Calculated properties

## gaseous Ru(CO)(CNMe)⁻, anion of: carbonyl(methyl isocyanide)ruthenium
ωB97M-V//ωB97X-D3(BJ) results
ground-state spin multiplicity (2S + 1): 2

## gaseous P(SH)⁻, anion of: (sulfanyl)phosphorus
ωB97M-V//ωB97X-D3(BJ) results
ground-state spin multiplicity (2S + 1): 2

## gaseous RuO2(OH)⁻, anion of: hydroxodioxoruthenium
ωB97M-V//ωB97X-D3(BJ) results
ground-state spin multiplicity (2S + 1): 1

## gaseous RuCl(CO)3⁻, anion of: tricarbonylchlororuthenium
ωB97M-V//ωB97X-D3(BJ) results
ground-state spin multiplicity (2S + 1): 1

## gaseous WOCl2⁺, cation of: dichlorooxotungsten
ωB97M-V//ωB97X-D3(BJ) results
ground-state spin multiplicity (2S + 1): 2

## gaseous Ru(OAc)2, name: bis(acetato)ruthenium
ωB97M-V//ωB97X-D3(BJ) results
ground-state spin multiplicity (2S + 1): 3

## gaseous SnMe(CF3), name: methyl(trifluoromethyl)tin
ωB97M-V//ωB97X-D3(BJ) results
ground-state spin multiplicity (2S + 1): 1

## gaseous FeI(CO)2⁻, anion of: dicarbonyliodoiron
ωB97M-V//ωB97X-D3(BJ) results
remark: spin-contaminated
ground-state spin multiplicity (2S + 1): 3

## gaseous V(O)H2⁺, rearranged, cation of: dihydridooxovanadium
ωB97M-V//ωB97X-D3(BJ) results
ground-state spin multiplicity (2S + 1): 3

## gaseous MoBr2(CO)2, name: dibromodicarbonylmolybdenum
ωB97M-V//ωB97X-D3(BJ) results
ground-state spin multiplicity (2S + 1): 3

## gaseous Ni(cyclo[C(CHCH3)CHCHCHCH])(EtCp)
ωB97M-V//ωB97X-D3(BJ) results
spin multiplicity of the ground state: 2

## gaseous SbF2⁻, anion of: antimony difluoride
ωB97M-V//ωB97X-D3(BJ) results
ground-state spin multiplicity (2S + 1): 1

## gaseous GeCl3
ωB97M-V//PBE0-D3(BJ) results
ground-state multiplicity: 2

## gaseous ReMe3⁺, cation of: trimethylrhenium
ωB97M-V//ωB97X-D3(BJ) results
ground-state spin multiplicity (2S + 1): 4

## gaseous MnCp(C2Me2)(CO)2, C2Me2: 2-butyne
ωB97M-V//PBE0-D3(BJ) results
ground-state multiplicity: 1

## gaseous MnH(CO)3, name: tricarbonylhydridomanganese
ωB97M-V//ωB97X-D3(BJ) results
remark: a ground state's spin is unsure
ground-state spin multiplicity (2S + 1): 3

## gaseous Mo(CO)3(CNMe)⁺, cation of: tricarbonyl(methyl isocyanide)molybdenum
ωB97M-V//ωB97X-D3(BJ) results
ground-state spin multiplicity (2S + 1): 2

## gaseous RuF3(OH), name: trifluoro(hydroxo)ruthenium
ωB97M-V//ωB97X-D3(BJ) results
remark: a ground state's spin is unsure
ground-state spin multiplicity (2S + 1): 5

## gaseous VI⁻, anion of: vanadium monoiodide
ωB97M-V//ωB97X-D3(BJ) results
remark: a ground state's spin is unsure
ground-state spin multiplicity (2S + 1): 4

## gaseous Ga(C5Me5)
ωB97M-V//PBE0-D3(BJ) results
ground-state multiplicity: 1

## gaseous Mo(OEt)⁺, cation of: ethoxomolybdenum
ωB97M-V//ωB97X-D3(BJ) results
ground-state spin multiplicity (2S + 1): 5

## gaseous PbEt
ωB97M-V//PBE0-D3(BJ) results
ground-state multiplicity: 2

## gaseous MoCp(allyl)(CO)⁺, cation of: (allyl)(carbonyl)(cyclopentadienyl)molybdenum
ωB97M-V//ωB97X-D3(BJ) results
ground-state spin multiplicity (2S + 1): 2

## gaseous ZrCpF2⁻, anion of: (cyclopentadienyl)difluorozirconium
ωB97M-V//ωB97X-D3(BJ) results
ground-state spin multiplicity (2S + 1): 1

## gaseous MoH2F2⁺, rearranged, cation of: difluorodihydridomolybdenum
ωB97M-V//ωB97X-D3(BJ) results
ground-state spin multiplicity (2S + 1): 2

## gaseous NiMe2(tmeda), tmeda: tetramethylethylenediamine
ωB97M-V//PBE0-D3(BJ) results
ground-state multiplicity: 1

## gaseous ReF⁺, cation of: rhenium monofluoride
ωB97M-V//ωB97X-D3(BJ) results
ground-state spin multiplicity (2S + 1): 6

## gaseous MoCp2F⁺, cation of: bis(cyclopentadienyl)fluoromolybdenum
ωB97M-V//ωB97X-D3(BJ) results
ground-state spin multiplicity (2S + 1): 1

## gaseous Mo(SiHCl2)Cl3
ωB97M-V//ωB97X-D3(BJ) results
spin multiplicity of the ground state: 3

## gaseous Ir(OMe)2, name: dimethoxoiridium
ωB97M-V//ωB97X-D3(BJ) results
remark: a ground state's spin is unsure
ground-state spin multiplicity (2S + 1): 2

## gaseous MoMeF2, name: difluoro(methyl)molybdenum
ωB97M-V//ωB97X-D3(BJ) results
ground-state spin multiplicity (2S + 1): 4

## gaseous TiHCl, name: chlorohydridotitanium
ωB97M-V//ωB97X-D3(BJ) results
ground-state spin multiplicity (2S + 1): 3